compound	symmetry	method	plasma frequency [eV]	rms Fermi velocity [×10⁵ m/s]	resistivity times mean free path [×10⁻¹⁶ Ω m²]	lowest plasma frequency [eV]	highest plasma frequency [eV]	resistivity times mean free path along best axis [×10⁻¹⁶ Ω m²]
Zr3Ti2Al4	C2/m	r²SCAN	1.71	2.07	37.2	1.31	1.88	29.5
La2Ni4IrGe3	P-4m2	r²SCAN	3.67	3.26	13.1	1.96	4.27	9.78
PaPuGa6	P-6m2	r²SCAN	2.68	3.14	25.0	2.14	3.51	16.9
Sc7Ni3	P6_3mc	r²SCAN	1.31	0.98	30.5	1.29	1.36	28.2
Ni3RhZn	P2_1/m	r²SCAN	4.35	3.11	10.4	3.92	4.65	8.65
CaPtGa	P63/mmc	r²SCAN	6.35	7.47	9.91	5.27	6.83	8.57
Sc7Cu2Se2	Imm2	r²SCAN	2.16	2.28	26.4	1.01	3.41	11.2
PtSbAs	P2_1/c	r²SCAN	2.42	5.79	51.5	2.21	2.67	44.0
YPdAg	I4mm	r²SCAN	4.41	5.42	14.5	4.32	4.60	12.6
MnIn2SbO8	Cmmm	r2SCAN+U	0.48	0.92	206	0.38	0.57	156
Ba5Ag6	Cmmm	r²SCAN	2.76	4.09	29.1	2.11	3.30	22.4
FeNi2Au	I4/mmm	r²SCAN	6.16	6.03	9.41	5.80	6.81	7.36
CaFeIr	Imma	r²SCAN	3.16	3.19	16.9	3.06	3.34	15.4
Y6Sb3As2Te	C2/m	r2SCAN+rVV10	3.07	7.34	38.8	2.89	3.23	35.2
Sc2CrRh5B2	P4/mbm	r²SCAN	2.35	3.04	31.5	1.85	3.13	19.6
SrY8	Fmmm	r²SCAN	1.89	2.17	32.4	1.56	2.37	22.4